First-principles data

At the r2SCAN+rVV10 level, C10H6Ga2F4N4 [C2/m, #12] shows a CBM effective mass of 2.82 m_0.
At the r²SCAN level, CsZnInCl6 [P312, #149] shows a CBM effective mass of 0.79 m_0.
At the optPBE-vdW level, ordered Hf0.5Zr0.5Se0.5S2.5 [Pm, #6] (remark: doubtful) shows a CBM effective mass of 0.42 m_0.
According to revTPSS, LaCN2Cl [P21/m, #11] (-3.6% (001) biaxial strain) has a CBM effective mass of 1.27 m_0.
At the r²SCAN level, BTe3O3F15 [P63/m, #176] (-1.5% (0001) biaxial strain) shows a CBM effective mass of 1.13 m_0.
According to rVV10, C2H8ClN [C2/m] (remark: doubtful) has a CBM effective mass of 1.06 m_0.
According to r²SCAN, Pb3STeSe [C2/m] (+1.2% biaxial strain in the (100) plane) has a CBM effective mass of 0.16 m_0.
At the optPBE-vdW level, SnWO5 [C2] shows a CBM effective mass of 1.28 m_0.
At the DFT-LDA level, CuAlTe2 [Pm] shows a CBM effective mass of 0.40 m_0.
At the TPSS level, Ba2SrTi3O9 [Cm, #8] shows a CBM effective mass of 0.81 m_0.
At the HSE level, HfPoSe4 [P2/m, #10] (remark: doubtful) shows a CBM effective mass of 0.30 m_0.
According to DFT-LDA, BeSc2SiN4 [I-42m, #121] has a CBM effective mass of 0.50 m_0.